| compound | case | functional | remark | result |
|---|---|---|---|---|
| α-cristobalite SiO2(101) with 4.9 single silanols per nm² | band of the bend of CH bonded to two C and Hf (the 2nd highest in wavenumber of 6 such; 2 modes per cell) at the reacting site after the step O-H* + HfCp2Me2 → O-Hf(C5H5)2Me* + CH4, 1.6 nm² cell | PBEsol | not checked against measurements; the product may have lower forms; rough, from few k-points | infrared intensity (per cell, summed over both in-plane directions) 1.0 km/mol |
| β-Si3N4(0001) with 6.0 NH2 and 6.0 NH per nm² | band of the N-H stretch of hydrogen-bonded NH2 bonded to Hf and Si (one mode per cell) at the reacting site before the step N-H* + N-HfCl3* → (N)2HfCl2* + HCl (earlier: HfCl4 binds at N-H and loses Cl as HCl), 1.5 nm² cell | r2SCAN+rVV10 | not checked against measurements | infrared intensity (per cell, field normal to the surface) 30 km/mol |
| Si(001)-2×1 surface without adsorbates | band of the antisymmetric Si-H stretch of SiH2 bonded to Cl and Ge (one mode per cell) at the reacting site after the step SiH3Cl(g) → SiH2Cl* + H* (at neighbouring atoms of two dimers in one row (bare Si and bare Ge)), in-plane cell area of 2.4 nm² | rev-vdW-DF2 | not checked against measurements; the product may have lower forms | infrared intensity (per cell, field normal to the surface) 0.2 km/mol |